With optB88-vdW//r²SCAN+rVV10, we obtain for the reaction thiophene → C4H4S* (with its ring open) on clean Mo(110) (1.12 nm² periodic slab model) (remark: r2SCAN+rVV10 missed its lab check on barriers; the saddle may be that of another motion) an activation barrier (from the adsorbed state) of 0.02 eV and a transition-state energy (relative to the separated reactants) of -2.45 eV. Calculations on the reaction NH2(g) + H* → NH3(g) (abstraction by a radical) at a surface Al atom on AlN(0001):H (H adatoms at 0.75 per surface atom, 1.00 nm² cell) with r²SCAN+rVV10 (remark: this method missed its lab check on barriers; no saddle was found) yield an activation barrier (from the start of the path) of 0.00 eV and an overall barrier (largest rise from any state to a later one, desorption included) of 2.67 eV. With RPBE//r²SCAN+rVV10, we obtain for the etch step (*Si)GeHCl2 + H2O(g) → *SiH + GeHCl2(OH)(g) (H2O breaking the last Ge-Si back bond) on hydrogen-terminated silicon (111) with one Si-H bond per top-layer atom (lateral cell size: 1.15 nm²) (remark: r2SCAN+rVV10 missed its lab check on barriers) an activation barrier (from the adsorbed state) of 1.91 eV, a transition-state energy (relative to the separated reactants) of 1.92 eV and a reverse barrier (from the adsorbed products) of 1.86 eV. Calculations on the etch step (*O)SiF3 + COF2(g) → *OCOF + SiF4(g) (COF2 breaking the last Si-O back bond; once the site has reacted with 2 HF) on amorphous SiO2 with 4.1 OH per nm² (at the Si that starts bonded to F at 1.56, F at 1.57, F at 1.57 and O at 1.60 Å, whose 1.60 Å bond breaks, 1.45 nm² cell) with r²SCAN+rVV10 (remark: this method missed its lab check on barriers; one patch of a glass that a learned potential made; one site of one small amorphous model; the surface is metastable, as it has a lower form) yield an activation barrier (from the adsorbed state) of 1.72 eV, a transition-state energy (relative to the separated reactants) of 1.23 eV, a reverse barrier (from the adsorbed products) of 1.74 eV and an overall barrier (largest rise from any state to a later one, desorption included) of 1.72 eV. With r²SCAN+rVV10, we obtain for the reaction Ru(dmbd)(CO)3 → Ru(CO)3* + dmbd* (Ru(dmbd)(CO)3 = tricarbonyl(2,3-dimethylbutadiene)ruthenium) at a full inhibitor layer of aniline (bound by aniline → C6H6N* + ½ H2; 4.5 per nm²) on clean TiN (100) facet (1.78 nm² periodic slab model) (remark: not checked against measurements; from a constrained structure, not a true saddle; its electronic state is in doubt; the inhibitors move aside, over an unknown barrier) an activation barrier (from the adsorbed state) of 5.94 eV. With r²SCAN+rVV10, we obtain for the ligand transfer F* + AlCl2(CH3) → Cl* + AlFCl(CH3), which hands Cl to a top Zr atom (originally bonded to 6 F) on β-phase ZrF4(100) (in-plane supercell area: 1.54 nm2) (remark: this method missed its lab check on barriers; a higher saddle may lie on the way) an activation barrier (from the adsorbed state) of 0.02 eV, a transition-state energy (relative to the separated reactants) of -1.83 eV, a reverse barrier (from the adsorbed products) of 0.19 eV and an overall barrier (largest rise from any state to a later one, desorption included) of 2.03 eV. With HSE06-D3(BJ)//r²SCAN+rVV10, we obtain for the reaction O-H* + RuCpEt(CO)2 → O-RuEt(CO)2* + CpH (RuCpEt(CO)2 = dicarbonyl(cyclopentadienyl)(ethyl)ruthenium) on amorphous HfO2 with 6.7 OH per nm² (1.19 nm² cell) (remark: r2SCAN+rVV10 missed its lab check on barriers; a higher saddle may lie on the way; one patch of a glass that a learned potential made) an activation barrier (from the adsorbed state) of 1.66 eV and a transition-state energy (relative to the separated reactants) of 0.39 eV. Calculations on the ligand transfer F* + SiCl(CH3)3 → Cl* + SiF(CH3)3, which hands Cl to a top Zn atom (originally bonded to 4 F and 1 O) on F-terminated wurtzite ZnO(10-10) with 11.9 F/nm² (in-plane supercell area: 1.34 nm2) with ωB97M-V//r²SCAN+rVV10 (remark: r2SCAN+rVV10 missed its lab check on barriers; the surface is metastable, as it has a lower form) yield an activation barrier (from the adsorbed state) of 0.65 eV, a transition-state energy (relative to the separated reactants) of -0.04 eV, a reverse barrier (from the adsorbed products) of 1.12 eV and an overall barrier (largest rise from any state to a later one, desorption included) of 0.65 eV. With r²SCAN+rVV10, we obtain for the reaction SiHCl(g) + H* → SiH2Cl* (insertion in a surface bond) at a surface Ge atom next to Si on H-covered Si(001)-2×1 (2.36 nm² cell) (remark: not checked against measurements; a lower path may exist) an activation barrier (from the adsorbed state) of 0.27 eV, a transition-state energy (relative to the separated reactants) of -0.70 eV and a reverse barrier of 1.98 eV. With RPBE//r²SCAN+rVV10, we obtain for the etch step *TiF + HF(g) → *TiF-F + H (on 1 O) (HF splitting its H-F bond; once the site has reacted with 1 HF) on bare tetragonal SrTiO3(001), TiO2-ended (1.21 nm² cell) (remark: not checked against measurements; a barrierless path may exist; a higher saddle may lie on the way; a lower path may exist; a surface atom is also pulled from its site) an activation barrier (from the adsorbed state) of 0.77 eV, a transition-state energy (relative to the separated reactants) of 0.37 eV and a reverse barrier of 1.24 eV. Calculations on the etch step (*Ge)SiH2F + H2O(g) → *GeH + SiH2F(OH)(g) (H2O breaking the last Si-Ge back bond) on hydrogen-terminated germanium (111) with one Ge-H bond per top-layer atom (lateral cell size: 1.25 nm²) with HSE06-D3(BJ)//r²SCAN+rVV10 with a ωB97M-V cluster correction (remark: r2SCAN+rVV10 missed its lab check on barriers) yield an activation barrier (from the adsorbed state) of 1.16 eV, a transition-state energy (relative to the separated reactants) of 0.86 eV, a reverse barrier (from the adsorbed products) of 1.83 eV and an overall barrier (largest rise from any state to a later one, desorption included) of 1.16 eV. With rev-vdW-DF2//r²SCAN+rVV10, we obtain for the etch step SF4(g) → F (on 1 Mg) + SF3 (on 2 Mg and 1 O) (SF4 breaking its S-F bond) on (100) face of MgO with no preadsorbed species (lateral cell size: 1.41 nm²) (remark: not checked against measurements; a barrierless path may exist; the path starts from an adduct; the saddle covers only a later part of the step) an activation barrier (from the adsorbed state) of 0.66 eV and a transition-state energy (relative to the separated reactants) of -0.63 eV.